DFT results

anatase-type ZrO2 (I4_1/amd, tetragonal), P-for-O substitution, 1 of 20 replaced / DFT (r2SCAN) / c-axis lattice parameter 10.68 Å / average of the 3 shortest interatomic distances from the doping site 2.524 Å / ΔV/V (per-atom volumes) 2.838 %
MoAg (P2_1/m, monoclinic), (010) slab, 6.1 Å thick film / DFT (PBEsol) / surface energy σ 2.2 J m⁻²
NbWSe2Te2 (P-6m2, hexagonal), neutral Se vacancy defect, supercell size: 24 atoms, reference: pure elements / DFT (LDA) (remark: doubtful: it includes the strain energy of another functional's geometry) / E_f 2.5 eV
HfSSe, sheet / DFT (r2SCAN) / E_vac − E_VBM 6.2 eV
Ti4CN3 (P-3m1, trigonal) / DFT (PBEsol) / unit-cell parameter a 2.963 Å / c-axis lattice parameter 10.10 Å
GeSiN2O (P2_1, monoclinic), (100) slab, 9.6 Å thick film / DFT (r2SCAN) / E_vac − E_VBM 7.0 eV
4H-SnS2 (P6_3mc, hexagonal), As-for-S substitution (site 1 of 2), with 25% arsenic / LDA (VWN) / calculated electronic gap between occupied and empty levels 0.000 eV
CuSnO2 (P4mm, tetragonal), two-dimensional crystal, layer count 4 / PBE+D3(BJ) / ⟨d_NN⟩ 2.027 Å / out-of-plane distance between the outermost atoms 14.45 Å / mean interlayer d-spacing 4.303 Å
YNbO4 (P2/c, monoclinic), (001) slab, 10.5 Å thick film / DFT (LDA) (remark: doubtful: it includes the strain energy of another functional's geometry) / surface energy σ 1.4 J m⁻²
rutile GeO2 (P4_2/mnm, tetragonal), (110) slab, 12.5 Å thick film / HSE06@PBE / E_vac − E_VBM 9.3 eV
TaSnSe4 (P2/m, monoclinic) / r2SCAN+rVV10 / density of states within about 0.2 eV of the Fermi energy 0.390 states/eV per atom
In3GaSe3S (P3m1, trigonal), Sb-for-Se substitution (site 1 of 3), 1 of 12 replaced / PET-OMat-S+D3(BJ) (machine-learned potential) / ΔE_sub 1.9 eV
Co2GaAs (P2_1, monoclinic), (001) slab, 9.4 Å thick film / PET-OMAD-S (machine-learned potential) / surface energy σ 1.3 J m⁻²
MgCd2ZnTe3Se (P1, triclinic) / MACE-MPA-0 (machine-learned potential) / bulk modulus B_0 39 GPa
Li2TaNbO6 (R3, rhombohedral) / DFT (PBE) / relative permittivity ε_r (electronic contribution, averaged over directions) 4.263 / long-wavelength index of refraction (isotropic average) 2.065 / extraordinary minus ordinary refractive index -0.396
HfSnS4 (P2_1, monoclinic), (100) slab, 12.4 Å thick film / DFT (PBEsol) / E_vac − E_CBM 5.9 eV
K3Au3Sb2 (R-3m) / PBE+D3(BJ) / calculated largest energy gap near the Fermi level 0.878 eV / calculated electronic gap between occupied and empty levels 0.878 eV
Ag10Cu2Sn3Sb (Pm, monoclinic) / DFT (r2SCAN) / unit-cell parameter a 6.019 Å / lattice parameter b 4.708 Å / c-axis lattice parameter 10.28 Å
In2Ga4P3Sb3 (Pmm2, orthorhombic), neutral Sb vacancy defect (site 2 of 2), supercell size: 24 atoms, reference: pure elements / SevenNet-l3i5 (machine-learned potential) / E_f 1.3 eV
Al4As3Sb (Amm2, orthorhombic) / B3LYP / calculated VBM–CBM gap 2.0 eV
FeB-type TiSi (Pnma), (001) surface, 4.9 Å film / DFT (LDA) / surface energy σ 2.8 J m⁻²
Ta3Nb5N8 (Pm), Pb substituting for Nb (site 5 of 5), 20% Pb / DFT (PBEsol) / density of states within about 0.4 eV of the Fermi energy 0.265 states/eV per atom
Pb2HfTiO6 (Pmm2, orthorhombic) / DFT (PBEsol) / calculated VBM–CBM gap 2.3 eV
WMo3S8 (P-6m2, hexagonal), Sb-for-W substitution, 1 of 4 replaced / PBE+D3(BJ) / unit-cell parameter a 3.186 Å / c-axis lattice parameter 24.03 Å / average of the 6 shortest interatomic distances from the doping site 2.522 Å / ΔV/V (per-atom volumes) 1.733 %
antifluorite Ir2P, (111) slab, 9.7 Å thick film / DFT (r2SCAN) / density of states within about 0.2 eV of the Fermi energy 0.296 states/eV per atom
Mo4Se5Te3 (P3m1, trigonal), Sb-for-Se substitution (site 2 of 5), 1 of 15 replaced / PBE+D3(BJ) / unit-cell parameter a 3.366 Å / c-axis lattice parameter 26.05 Å / average of the 3 shortest interatomic distances from the doping site 2.719 Å / ΔV/V (per-atom volumes) 0.138 %
Cr (Im-3m), (111) surface, 7.3 Å film / PET-OMat-S (machine-learned potential) / surface energy σ 3.6 J m⁻²; vs measured: Cr (Im-3m): mean surface energy = 2.3 J/m² (at the melting point)
Ga8Te3SeS4, sheet / DFT (r2SCAN) / formation energy -0.6 eV atom⁻¹
BaZrO3 (I4/mcm, tetragonal), (100) slab, 9.0 Å thick film / PBE0@PBE / E_vac − E_VBM 7.4 eV
Nb2CAs MAX phase (P63/mmc), neutral C vacancy, 32-atom cell, from the pure elements / AM05 (remark: doubtful: it includes the strain energy of another functional's geometry) / E_f 1.9 eV
rhombohedral BiI3 (R-3, rhombohedral), two-dimensional crystal, 1L / revTPSS / conduction-band effective mass 0.42 m0
MoGeSi (Fdd2, orthorhombic) / DFT (r2SCAN) / atomic volume 14 Å3/atom